Calculated properties

[r²SCAN+rVV10] 3-atom platinum nucleus on the clean NiAl(110) surface, lowest-energy isomer identified, without surface reaction (remark: this method missed its lab check): energy gain per atom on clustering of isolated adatoms (positive if clustering is favorable) = 0.16 eV, energy cost of splitting off one atom as an isolated adatom = 0.33 eV, E_f/atom, referenced to the bulk metal = 0.25 eV, binding energy per atom relative to free atoms (positive = bound) = 5.86 eV
[DFT-PBEsol] a 6-atom Mo cluster on bare β-Si3N4(0001), lowest form found, unreacted with the surface (remark: the same calculation in r2SCAN+rVV10 missed its lab check; an atom lies within the surface; the intact adatom is only metastable; the program warned about an electronic state; a cluster reacted with the surface in this method; the surface is metastable, as it has a lower form; the flat form isn't level): energy gain per atom on clustering of isolated adatoms (positive if clustering is favorable) = -0.06 eV, energy cost of splitting off one atom as an isolated adatom = -0.17 eV
[RPBE] 3-atom niobium nucleus on the clean TiC(100) surface, lowest-energy isomer identified, without surface reaction (remark: the same calculation in r2SCAN+rVV10 missed its lab check; rests on an intact structure that is metastable against reacting with the surface): energy gain per atom on clustering of isolated adatoms (positive if clustering is favorable) = 0.79 eV, energy cost of splitting off one atom as an isolated adatom = 1.48 eV, E_f/atom, referenced to the bulk metal = 1.33 eV, binding energy per atom relative to free atoms (positive = bound) = 5.06 eV
[RPBE] Zn_5/F-TiN(111) (full F layer on the next N sites), lowest-energy isomer identified, without surface reaction (remark: the same calculation in r2SCAN+rVV10 missed its lab check; a larger cell may hold a lower, longer shape; an idealized termination): energy gain per atom on clustering of isolated adatoms (positive if clustering is favorable) = 0.09 eV, energy cost of splitting off one atom as an isolated adatom = 0.09 eV, E_f/atom, referenced to the bulk metal = 0.62 eV, binding energy per atom relative to free atoms (positive = bound) = 0.12 eV, binding energy relative to separate adsorbed clusters of 3 and 2 atoms (positive if bound) = 0.44 eV